{"formula": "AlTaTiC", "sg": "P-3m1, no. 164", "xc": "GGA-PBEsol", "electronic density of states near the Fermi level (within about 0.4 eV) [states/eV per atom]": 0.317}
{"formula": "ScYB4", "sg": "Pmmm, no. 47", "xc": "r²SCAN", "volume per atom [Å³ per atom]": 11.2}
{"formula": "W2TaTi", "sg": "Cmm2, no. 35", "xc": "SevenNet-0 (machine-learned potential)", "remark": "without LO-TO splitting", "highest-frequency Γ mode without LO–TO splitting [cm^-1]": 226}
{"formula": "Al4YLa3O12", "sg": "Im-3m, no. 229", "xc": "r²SCAN", "ΔE_f [eV atom⁻¹]": -3.59}
{"formula": "W2SeTe3", "sg": "Pm, no. 6", "case": "neutral W vacancy (V_W) (site 3 of 4), 24-atom cell, from the pure elements", "xc": "PBE+D3(BJ)", "defect formation enthalpy ΔH_f [eV]": 1.87}
{"formula": "Si4Ge3C", "sg": "R3m", "case": "Ga substituting for Si (site 2 of 2), under +3% of biaxial strain in the (111) plane, 1 in 16", "xc": "GGA-PBEsol", "substitution energy E_sub [eV]": 0.17}
{"formula": "Al5GaAs6", "sg": "Pmm2, no. 25", "case": "neutral As-on-Al antisite defect (As_Al) (site 3 of 3), 24-atom cell, from the pure elements", "xc": "GGA-PBEsol", "defect formation enthalpy ΔH_f [eV]": 2.19}
{"formula": "Bi2OS2", "case": "sheet", "xc": "SCAN", "valence band maximum below the vacuum level [eV]": 5.53}
{"formula": "hexagonal Rb3As", "xc": "LDA", "remark": "doubtful: it includes the strain energy of another functional's geometry", "ΔE_f [eV atom⁻¹]": -0.30}
{"formula": "ZnSiSb2", "sg": "R3m, no. 160", "case": "(11-20)-oriented surface, 10.7 Å film", "xc": "r2SCAN+SOC", "remark": "doubtful: it includes the strain energy of another functional's geometry", "γ_surf [J m⁻²]": 0.50}
{"formula": "TaSTe", "sg": "R3m, no. 160", "case": "two-dimensional structure, 1 layer", "xc": "rVV10", "electronic density of states near the Fermi level (within about 0.2 eV) [states/eV per atom]": 1.039}
{"formula": "CdTe", "case": "Mg substituting for Cd (Mg_Cd), 1 in 16", "observed": "undoped CdTe (zincblende, F-43m): band gap = 1.43 eV (298 K)", "xc": "GGA-PBEsol", "theoretical width of the largest electronic gap close to E_F [eV]": 0.747, "theoretical E_gap (HOMO-LUMO) [eV]": 0.747}
{"formula": "Sc3Sb3Se2STe6", "case": "two-dimensional structure", "xc": "HSE", "remark": "doubtful", "E_vac − E_CBM [eV]": 3.23}
{"formula": "Ga3AlAs4", "sg": "P3m1", "case": "(11-20) surface, 4.0 Å film", "xc": "PET-OMat-S (machine-learned potential)", "γ_surf [J m⁻²]": 0.45}
{"formula": "Os4ScLu", "sg": "P63mc, no. 186", "xc": "WC", "remark": "doubtful: it includes the strain energy of another functional's geometry", "ΔE_f [eV atom⁻¹]": -0.35}
{"formula": "GeSi5", "sg": "Imm2, no. 44", "xc": "PBE0@PBE", "theoretical band gap [eV]": 1.68}
{"formula": "cubic V3Si", "xc": "r2SCAN+rVV10", "remark": "doubtful", "electronic density of states near the Fermi level (within about 0.4 eV) [states/eV per atom]": 1.102}
{"formula": "TiSiC2", "sg": "P3m1, no. 156", "case": "Nb substituting for Ti (Nb_Ti) (site 3 of 4), 1 in 12", "xc": "GGA-PBEsol", "substitution energy E_sub [eV]": 0.96}
{"formula": "CoMnS2", "sg": "R-3m, no. 166", "xc": "MACE-MPA-0 (machine-learned potential)", "Hill-averaged shear modulus G_H [GPa]": 34.78, "E_Hill [GPa]": 91.47, "elastic stiffness coefficient c11 [GPa]": 128.4, "elastic stiffness coefficient c12 [GPa]": 54.48, "elastic stiffness coefficient c13 [GPa]": 63.36, "elastic stiffness coefficient c33 [GPa]": 122.7}
{"formula": "WP2", "sg": "C2/m", "xc": "RPBE", "remark": "doubtful: it includes the strain energy of another functional's geometry", "ΔE_f [eV atom⁻¹]": -0.31}
{"formula": "SnZnSeTe", "sg": "R3m", "case": "Ga substituting for Sn, 1 in 7", "xc": "r²SCAN", "electronic density of states near the Fermi level (within about 0.4 eV) [states/eV per atom]": 0.219}
{"formula": "Al2Cu2Pt", "sg": "C2/m, no. 12", "case": "(001)-oriented surface, 8.9 Å film", "xc": "GGA-PBE", "γ_surf [J m⁻²]": 1.44}
{"formula": "NiFeB2", "sg": "P21/m, no. 11", "case": "(010)-oriented surface, 7.5 Å film", "xc": "GGA-PBEsol", "remark": "doubtful", "valence band maximum below the vacuum level [eV]": 5.36}
{"formula": "Au", "case": "(001) film, about 10 Å thick", "xc": "GGA-PBE", "electron work function [eV]": 5.06}